Crystal & Case & Functional & Remark & Result \\
\hline
Ge(100)-(2×1) with two H per dimer, one on each dimer atom & reaction Ge-H* + Ru(tmm)(CO)3 → Ge-Ru(CO)3(tmm·H)* (Ru(tmm)(CO)3 = tricarbonyl(trimethylenemethane)ruthenium), at a gas pressure of 10 Pa, in a 1.28 nm² simulation cell & transition-state theory on HSE06-D3(BJ)//r2SCAN+rVV10 & r2SCAN+rVV10 missed its lab check on sticking probabilities & log10 of the net rate per site in s⁻¹, ignoring competing reactions (150 °C) -12.2; log10 of the net rate per site in s⁻¹, ignoring competing reactions (250 °C) -9.7; log10 of the net rate per site in s⁻¹, ignoring competing reactions (350 °C) -8.0; log10 of the net rate per site in s⁻¹, ignoring competing reactions (450 °C) -6.8 \\
Cu2O(100) with 5.6 bridging OH per nm² (a model of copper's native oxide), carrying the product of Mo(C6H6)2 → C12H11Mo* + H* (by C-H scission) & H2 adsorbed, at a gas pressure of 10 Pa, in a 1.43 nm² simulation cell & transition-state theory on r2SCAN+rVV10 & not checked against measurements; the precursor's own reaction is doubtful & log10 of the equilibrium fractional coverage by the intact molecule, ignoring reactions (250 °C) -7.9 \\
a-TiO$_2$ with a surface OH coverage of 4.1 per nm² & reaction [C4H9O3P]H* + Ru(EtCp)2 → [C4H9O3P]Ru(EtCp)* + EtCpH (Ru(EtCp)2 = bis(ethylcyclopentadienyl)ruthenium) at a full inhibitor layer of butylphosphonic acid (bound by BuPO3H2 + OH* → PC4H10O3* + H2O; 3.4 per nm²), at a gas pressure of 10 Pa, in a 1.46 nm² simulation cell & transition-state theory on rev-vdW-DF2//r2SCAN+rVV10 & not checked against measurements; one patch of a glass that a learned potential made; with estimated vibrations & log10 of the rate constant of desorption of the gaseous product in s⁻¹ (250 °C) 6.2 \\
NH$_2$-covered SiO$_2$(101) in the α-cristobalite phase with an areal density of 4.9 NH$_2$/nm² & reaction N-H* + RuCp2 → N-Ru(C5H5)* + CpH (RuCp2 = bis(cyclopentadienyl)ruthenium), at a gas pressure of 10 Pa, in a 1.63 nm² simulation cell & transition-state theory on optB88-vdW//r2SCAN+rVV10 & r2SCAN+rVV10 missed its lab check on sticking probabilities; a higher saddle may lie on the way; the slab has a lower form; the surface is metastable, as it has a lower form & Arrhenius activation energy of the reaction from the adsorbed state (250 °C) 2.25 eV; log10 of the rate constant of the reaction from the adsorbed state in s⁻¹ (250 °C) -9.5; log10 of the reverse rate constant in s⁻¹ (250 °C) 8.0; log10 of the reaction probability per collision (250 °C) -18.5 \\
clean (10$\bar{1}$0) facet of Ru & HfCl4 adsorbed on a full inhibitor layer of aniline (bound by aniline → C6H6N* + ½ H2; 3.3 per nm²), less one molecule per cell,, at a gas pressure of 10 Pa, in a 0.92 nm² simulation cell & transition-state theory on rev-vdW-DF2//r2SCAN+rVV10 & not checked against measurements; its electronic state is in doubt; r2SCAN+rVV10's magnetism here may be an artefact; with estimated vibrations & log10 of the equilibrium fractional coverage by the intact molecule, ignoring reactions (250 °C) -0.7 \\
β-Si3N4(0001) with 6.0 OH and 6.0 NH per nm², carrying the product of O-H* + Mo(NMe2)4 → O-Mo(NMe2)3* + HNMe2 & H2 adsorbed, 1.50 nm² surface unit cell & HSE06-D3(BJ)//r2SCAN+rVV10 & not checked against measurements; a bond of the adsorbed molecule is much longer than in the gas; the precursor's own reaction is doubtful; the slab has a lower form & molecular adsorption energy (negative if bound) 0.22 eV \\
pristine TiN(100) & reaction ZnEt2 → ZnEt* + Et* (ZnEt2 = diethylzinc) at a full inhibitor layer of aniline (bound by aniline → C6H6N* + ½ H2; 4.5 per nm²), at a gas pressure of 10 Pa, in a 1.78 nm² simulation cell & transition-state theory on rev-vdW-DF2//r2SCAN+rVV10 & not checked against measurements; with estimated vibrations & log10 of the rate constant of the reaction from the adsorbed state in s⁻¹ (250 °C) -6.8 \\
clean (111) facet of Cu & reaction Mo(C6H6)2 → C12H11Mo* + H* (by C-H scission), 0.88 nm² surface unit cell & r2SCAN+rVV10 & - & Bader charge of the reacting Cu atom at the transition state 0.14 e; Bader charge of the reacting C atom at the transition state -0.39 e; Bader charge of the reacting H atom at the transition state -0.13 e \\